First-principles data

Within r²SCAN+rVV10, a neutral Si atom on As's site in (2×2) reconstruction of clean GaAs(111)B (1.66 nm² supercell) is found to have a mean length of the Si atom's bonds to the host (in an adatom's place) of 2.37 Å, a mean length of the Si atom's bonds to the host (in the top atomic layer (a site that bears an adatom)) of 2.40 Å, an average Si bond length to host neighbours at a threefold surface-layer site of 2.36 Å, a d_mean of the Si–host bonds, Si in the 3rd atomic layer of 2.39 Å and an average Si bond length to host neighbours, 5th atomic layer of 2.39 Å. A Ga atom (bonded to 4 O; 3.19 Å from the defect) at an O vacancy (charge +2; the missing O was bonded to 2 Ga and 1 Zn; nearest metals Ga at 2.0 Å, Ga at 2.1 Å, Zn at 2.1 Å, Ga at 2.2 Å and Ga at 3.2 Å) in amorphous ternary oxide containing gallium and zinc in a mole ratio of 1 to 1 was studied in HSE06 on r²SCAN geometries (remark: such values missed their lab check; a learned potential made the glass; includes a lasting rearrangement of the glass), where its ⁷¹Ga quadrupolar coupling constant C_Q equals 21.3 MHz. The S_C–H_i center in diamond (C) (charge 0, Cs symmetry, local vibrational mode: the 2nd highest of 3, a bend or wag of H across its bond to S) was studied in r2SCAN, where its KE(defect H)/KE(mode) equals 0.96 and its angular deviation from ⟨110⟩ of the motion of the hydrogen atom in the defect equals 2 deg. An S atom (in Cl2S, which has no bond to the surface; bonded to 2 Cl) of reacted SOCl2 (split into Cl2S (with no bond to the surface) and O (on Si)) on (2×1)-reconstructed Si(100) surface with each dimer atom capped by one Cl (θ = 0.85 nm⁻²) was studied in HSE06 ΔSCF on r²SCAN+rVV10 geometries (remark: its lab check passed, but had no case like this; other products may be lower; less sure, as electrons probably drifted into a level that the hole pulls down), where its binding energy E_b of the sulfur 2p3/2 level with respect to the vacuum level of the surface without adsorbates (calibrated to one measured line) equals 170.32 eV. The reaction N-AlMeCl* + H → N-AlMe* + HCl (ligand's removal by a hydrogen atom; following N-H* + AlMe2Cl → N-AlMeCl* + CH4; the grafted Al is bonded to one N and one NH2 of the surface) on AlN(10-10), with one NH2 on each top Al and one H on each top N (0.93 nm² cell) was studied in r²SCAN+rVV10 (remark: not checked against measurements; a lower path may exist; includes a rearrangement after desorption; no saddle was found), where its effective barrier with desorption included (largest climb from any state to a later one along the reaction path) equals 1.28 eV. Within DD-RSH-CAM, the point defect Si_i in ordered AlSb0.75As0.25 (P-43m, cubic) (ordered phase of the alloy) (remark: a lower state may be missing; spin-orbit coupling matters here, and is left out; this method missed its lab check) is found to have a transition level (+2/0) above E_v of 1.06 eV and a transition level (+2/0) below E_c of 0.41 eV. Cleavage on the (211) plane of TiC (Fm-3m) (a cut that shares one atomic plane's atoms between the two sides, with C outermost on one side and Ti on the other) was studied in RPBE on rescaled r²SCAN geometries (remark: not checked against measurements; this cut was chosen for its relaxed work, and a flat one may break fewer bonds), where its unrelaxed work of separation (both surfaces combined) equals 9.06 J/m2 and its peak cohesive stress in unrelaxed cleavage, approximated by the stress at r2SCAN's peak-stress opening equals 56.5 GPa. Within HSE06, the point defect Re_Hf in hafnon (HfSiO4) is found to have an emission linewidth at 300 K for electron capture by the +1 charge state of 0.89 eV. Within rev-vdW-DF2, RuO4 on clean Al(111) (coverage 0.91 per nm², reacted: split into RuO3 (on Al) and O (on Al), 1 Ru-O bond opened) (remark: the same calculation in r2SCAN+rVV10 missed its lab check; other products may be lower) is found to have a reactive adsorption energy from the gas (negative if exothermic) of -7.92 eV. BHOC(CF3)(CHC(CF3)(O)) adsorbed on the Rh (100) facet was studied in rev-vdW-DF2 (remark: some starts fell apart, so it may be short-lived), where its shortest interfacial B–Rh bond, adsorbate B to surface Rh equals 2.18 Å, its shortest interfacial H–Rh bond, adsorbate H to surface Rh equals 1.81 Å, its shortest interfacial C–Rh bond, adsorbate C to surface Rh equals 2.14 Å, its shortest interfacial O–Rh bond, adsorbate O to surface Rh equals 2.12 Å, its B-H bond length of the adsorbed species equals 1.53 Å and its B-O bond length of the adsorbed species equals 1.40 Å. Within harmonic transition-state theory on rev-vdW-DF2, the decomposition of Si2H6* to SiH3SiH2* + H* over silicon-terminated tetragonal MoSi2(112) with preadsorbed chlorine (4.8 atoms/nm²) (supercell area of 1.24 nm²) (remark: this method missed its lab check on clean surfaces' barriers; the surface itself rearranges; the layer rearranges into a higher form than its reference, and a lower one may exist; any barrier to entering the layer is left out; only an estimate, as no saddle converged) is found to have a log10(reaction probability per collision from the gas) at 300 °C, site blocking by the layer ignored of -4.7. gaseous InEt (name: ethylindium) was studied in binary-encounter-Bethe (BEB) theory on G0W0 levels//ωB97X-D3(BJ) (remark: not checked against measurements), where its 50 eV total electron ionisation (EI) cross-section equals 11.1 Å², its 70 eV total electron ionisation (EI) cross-section equals 11.4 Å², its 100 eV total electron ionisation (EI) cross-section equals 11.0 Å², its 200 eV total electron ionisation (EI) cross-section equals 8.69 Å², its 500 eV total electron ionisation (EI) cross-section equals 5.18 Å² and its 1000 eV total electron ionisation (EI) cross-section equals 3.18 Å². Within r²SCAN molecular dynamics, one impact of a neutral 25 eV Ar atom on β-Si3N4(0001) with 6.0 NH2 and 6.0 NH per nm², after adding 2.7 HCl per nm² (incident along the normal, on a line that passes 1.67 Å from Cl 1.9 Å above the top and 1.51 Å from H 0.5 Å above the top, slab at 0 K) (remark: one trajectory, not a mean) is found to have a final KE of the retained atoms (t = 366 fs) of 4.49 eV, a potential energy change at the end of the simulation (366 fs) of 4.92 eV and an energy transferred to the surrounding solid, modelled by damping, over the full 366 fs trajectory of 10.27 eV. Within r2SCAN, the Si_Hf–H_i center in m-HfO2 (spin magnetic moments of 1 and 0 μB in charge states 0 and -1, respectively) (remark: one charge is never the lowest (negative U); such energies were too low in their lab check) is found to have a vertical photoluminescence energy for electron capture at charge 0 of 0.31 eV. Within r²SCAN+rVV10, (Ca, Hf) co-doped layered hexagonal AlN with 16.7% Ca and 16.7% Hf on the cation sites, layers held flat (epitaxially strained to the (0001) plane of the wurtzite phase at +1% biaxial strain, single Al32Ca8Hf8N48 SQS) (remark: not checked against measurements) is found to have a cell length a of 3.331 Å and a lattice parameter c of 4.589 Å. A Ga atom (with a share of the trapped electrons; neighbours O at 1.91, 1.95 and 2.05 Å; nearest metal Zn at 2.39 Å; 2.9 Å from the defect) at interstitial H (charge -1; as a hydroxyl; nearest metals Ga at 2.4 Å, Ga at 2.6 Å, Ga at 2.9 Å, Zn at 3.0 Å and Ga at 3.1 Å) in amorphous ternary oxide containing gallium and zinc in a mole ratio of 2 to 1 was studied in r²SCAN ΔSCF (remark: not checked against measurements; a learned potential made the glass; metals trap two of the electrons; without the cell's charged background, about 0.2 eV higher per unit of positive charge), where its Ga 2p chemical shift in binding energy, referenced to the average of all Ga sites in the defect-free film equals -0.54 eV. Within PBEsol, the band of the Al-O stretch of OH bonded to Al and In (mixed with the Al-O stretch of OH bonded to Al and Zn; one mode per cell) at the reacting site after the step O-AlCl2* + H2O → O-AlCl(OH)* + HCl (earlier: AlCl3 monomer binds at O-H and loses Cl as HCl) on a-InGaZnO4 with 6.9 surface OH sites per nm² (1.2 nm² surface cell) (remark: such values missed their lab check in r2SCAN+rVV10; one small patch, and a learned potential made the glass; the product may have lower forms) is found to have a ν̃_harm of 651 cm-1. Within TASK, O vacancy close to the In0.5Ga0.5As(110)/Al2O3 interface (2.5 Å into the amorphous Al2O3 from interface 2, the lower (110) face of In0.5Ga0.5As against Al2O3, at a site bonded to 3 Al) (remark: one site in one model; shallow levels aren't counted; includes a wider rearrangement of the stack; a lower structure may be missing) is found to have a stable charge state q at E_F = E_V (In0.5Ga0.5As) of 2 e and a charge state with the lowest formation energy for E_F at the CBM of In0.5Ga0.5As of 0.00 e. SiH2I2 adsorbed on Si-terminated PtSi(011) (axes b < a < c) precovered with 3.8 CH3 per nm² (supercell area of 1.58 nm²) was studied in optB88-vdW//rev-vdW-DF2 (remark: the same calculation in rev-vdW-DF2 missed its lab check on clean surfaces; it binds differently on the clean surface), where its shift in adsorption energy vs. the clean surface (positive if weaker) equals -0.05 eV. Within r²SCAN+rVV10, an isolated Ti adatom on Ru(10-10) (remark: this method missed its lab check on barriers; the slab's magnetism may be an artefact) is found to have a hopping barrier along the easiest diffusion direction of 0.121 eV and a second-lowest directional hopping barrier for surface diffusion of 1.057 eV. Within r2SCAN, an O atom (bonded to 1 In and 3 Zn; 2.74 Å from the defect) at interstitial H (charge -1; as a hydroxyl; nearest metals Zn at 2.4 Å, In at 2.5 Å, Zn at 2.8 Å, Zn at 2.8 Å and Zn at 2.9 Å) in amorphous ternary oxide containing indium and zinc in a mole ratio of 2 to 1 (remark: such values missed their lab check; a learned potential made the glass; it may ionize in a larger cell; metals trap two of the electrons, and in HSE06 such forms are almost never as stable as charge +1; includes a lasting rearrangement of the glass) is found to have a nuclear quadrupole coupling constant C_Q of ¹⁷O of 2.70 MHz and an asymmetry parameter of the nuclear quadrupole interaction of 0.28. The point defect Cu_La in hexagonal La2O3 (charge +2, spin 1, about C1 symmetry, nucleus: La with 7 O at 2.29 to 2.69 Å, 2.67 Å from the atom with the most spin) was studied in DD-PBE0 on HSE06 geometries (remark: a lower, rearranged state exists; the isotropic part lacks core polarization), where its ¹³⁹La Fermi contact hyperfine coupling equals -5.78 MHz and its anisotropic ¹³⁹La hyperfine coupling constant b (A∥ = a + 2b) equals 16.1 MHz. An O atom (bonded to 4 In; 3.57 Å from the defect) at an O vacancy (charge +2; the missing O was bonded to 4 In; nearest metals In at 2.0 Å, In at 2.5 Å, In at 2.9 Å, In at 3.0 Å and Zn at 3.2 Å) in amorphous ternary oxide containing indium and zinc in a mole ratio of 5 to 1 was studied in r2SCAN (remark: not checked against measurements; a learned potential made the glass; includes a lasting rearrangement of the glass; without the cell's charged background, about 0.2 eV higher per unit of positive charge; with the core hole its sign may differ), where its O 1s BE shift (initial state only) vs. mean O BE of the defect-free film equals -0.28 eV and its O 1s BE shift (initial state only, same atom, defective minus pristine) equals -0.03 eV. a free-standing (001) film of 6 cation layers cut from monoclinic (P21/c) HfO2 (2×1 cell, bare, doped with 2 Sc for Hf and 1 O vacancy per 53 Å² cell, dopants in the second cation layer) was studied in r²SCAN+rVV10 (remark: not checked against measurements), where its site-averaged scandium effective coordination number equals 5.35, its average bond length d_avg at the Sc site equals 2.085 Å, its average atoms-in-molecules (AIM) charge on scandium equals 2.08 e, its shortest Sc–Sc distance equals 3.87 Å, its smallest separation between scandium and a vacant oxygen site equals 2.22 Å and its average change in bond vectors far from the dopants equals 0.02 Å. Within r²SCAN+rVV10, the surface formed by adsorbing HCl on bare Cu2O(111) at an areal density of 0.8 nm⁻² (1.24 nm² supercell) (remark: a rebuilt layer, which a real surface needn't reach; from a provisional projection; its electronic state is in doubt) is found to have a mean ICOHP in the starting surface of the oxygen–copper back bonds that remain intact, surface O subsequently bonded to 1 added H of -3.32 eV and an average O-Cu back-bond ICOHP after surface modification (unbroken bonds, surface O with 1 added H) of -2.33 eV. The point defect In_Al in ordered Ga0.5Al0.5Sb (P-4m2, tetragonal) (ordered alloy, chemical potentials referenced to the elemental phases) was studied in HSE06 (remark: not checked against measurements), where its formation energy with the Fermi level at midgap equals 0.26 eV, its thermodynamically stable charge state at E_F = E_VBM + E_g/2 equals 0.00 e and its formation energy at the VBM for charge state 0 equals 0.26 eV. An O atom (bonded to 4 In; 3.18 Å from the defect) at interstitial H (charge +1; as a hydroxyl; nearest metals In at 2.6 Å, In at 2.7 Å, In at 2.7 Å, In at 2.9 Å and In at 2.9 Å) in amorphous-phase In2O3 was studied in r2SCAN (remark: not checked against measurements; a learned potential made the glass; without the cell's charged background, about 0.2 eV higher per unit of positive charge; with the core hole its sign may differ), where its O 1s BE shift (initial state only) vs. mean O BE of the defect-free film equals 0.23 eV and its O 1s BE shift (initial state only, same atom, defective minus pristine) equals 0.04 eV. Within r²SCAN+rVV10, the band of the Hf-S stretch of S bonded to Ge and Hf (mixed with the Ge-S stretch of S bonded to Ge and Hf; one mode per cell) at the reacting site after the step S-H* + HfCl4 → S-HfCl3* + HCl on 2×1-reconstructed (100) face of germanium with each row consisting of identically oriented SH–Ge–Ge–H dimers (1.3 nm² surface cell) (remark: not checked against measurements; the product may have lower forms) is found to have an infrared intensity I_⊥ (per cell, field perpendicular to the surface plane) of 0.3 km/mol. Within r²SCAN on r²SCAN+rVV10 geometries, a Cl atom (bonded to Hf; Cl-Hf 2.33 Å) of intact adsorbed HfCl4 on fluorinated wurtzite-phase ZnO(10-10) carrying 11.9 F/nm² (θ = 0.75 nm⁻²) (remark: the surface is metastable, as it has a lower form; at best metastable, as a reacted form is lower; a bond of the surface opens) is found to have a Cl Bader charge (ground state) of -0.59 e, a Bader charge on Cl in the core-hole state, including the charge of the hole of 0.11 e and an adsorbate's uptake of Bader electrons in response to core ionisation (overstates the charge transfer) of 0.25. A Ga atom (bonded to 4 O; 2.74 Å from the defect) at interstitial H (charge -1; as H on metal; nearest metals Ga at 1.7 Å, Ga at 1.8 Å, Ga at 2.7 Å, Ga at 2.9 Å and Zn at 3.2 Å) in amorphous mixed oxide of indium, gallium and zinc in the atomic proportions 1:4:1 was studied in r2SCAN (remark: not checked against measurements; a learned potential made the glass; usually not the lowest form at this charge; without the cell's charged background, about 0.2 eV higher per unit of positive charge; with the core hole its sign may differ), where its Ga 1s BE shift (initial state only) vs. mean Ga BE of the defect-free film equals -0.26 eV and its Ga 1s BE shift (initial state only, same atom, defective minus pristine) equals -0.11 eV. gaseous IrO2Cl2 (name: dichlorodioxoiridium) was studied in G0W0@ωB97X-D3(BJ)//ωB97X-D3(BJ) (remark: not checked against measurements), where its IE of occupied level 1, numbered from the top with degenerate levels merged equals 10.1 eV, its IE of occupied level 2, numbered from the top with degenerate levels merged equals 10.6 eV, its IE of occupied level 3, numbered from the top with degenerate levels merged equals 11.9 eV, its IE of occupied level 4, numbered from the top with degenerate levels merged equals 12.1 eV, its IE of occupied level 5, numbered from the top with degenerate levels merged equals 12.4 eV and its IE of occupied level 6, numbered from the top with degenerate levels merged equals 12.6 eV. Within HSE06+D3(BJ)//r²SCAN+rVV10, Ta_4 on a bare (110)-oriented rutile TiO2 substrate (lowest-energy geometry found, no chemical reaction with the support) (remark: the same calculation in r2SCAN+rVV10 missed its lab check; rests on an intact structure that is metastable against reacting with the surface; the program warned about an electronic state; depends on the slab's thickness) is found to have an energy gain per atom on clustering of isolated adatoms (positive if clustering is favorable) of 1.39 eV, a per-atom atomization energy of the supported cluster, to free atoms and the bare surface of 6.52 eV and an energy required to break up into separate 2- and 2-atom clusters on the surface of 2.06 eV.